Computed values

formula  symmetry  case  functional  calculated energy gap [eV]
triclinic scandium telluride Sc₅Te₂  P1̄, #2  spin polarization neglected  r2SCAN meta-GGA  0.00